r²SCAN run on Ta₃B₄ deposited on O-terminated diamond(111) finished: specific interface energy γ_i = -5.16 J/m^2
r2SCAN+rVV10 with HSE06 band edges run on tetragonal HfSiS(001) contact to hexagonal Mg₃BN₃(101̄2) (remark: this method failed a lab check: a barrier's change between two metals on one substrate) finished: n-type SBH = 0.50 eV, p-type SBH = 2.08 eV
r2SCAN+rVV10 run on Cmc21 WP2(010) on R-3m AgScO2(01-12) (remark: this method failed a lab check: work of separation) finished: work of interfacial separation = 0.74 J/m^2
HSE06 with spin–orbit coupling run on Al0.4375Ga0.5625N/Al0.5625Ga0.4375N on GaN(0001) (remark: this method failed a lab check: barrier for holes) finished: E_v(Al₀.₄₃₇₅Ga₀.₅₆₂₅N) - E_v(Al₀.₅₆₂₅Ga₀.₄₃₇₅N) = 0.048 eV